DFT results

Crystal	Space group	Theory	DOS at the Fermi level [per eV per atom]
L10 VRh	-	r²SCAN	1.04
orthorhombic PrNi₃In₆	Pmmn, no. 59	r²SCAN	0.42